When a Cl–B defect pair (Cl_{C}–B_{Si}) in 4H-silicon carbide (P63mc) (4H polytype, charge +1, spin 1/2, on the hexagonal site of C and the quasi-cubic site of Si, about C1 symmetry, nucleus: Cl with 3 Si at 2.20 to 2.48 Å and 1 B at 2.36 Å, part of the defect, 2.48 Å from the atom with the most spin) is calculated with r2SCAN on HSE06 geometries (remark: the isotropic part lacks core polarization; in a test radical the isotropic part was over 25% off the all-electron value), the a_iso(³⁵Cl) is 57.0 MHz and the ³⁵Cl dipolar hyperfine constant T (A∥ = a_iso + 2T) is 1.59 MHz.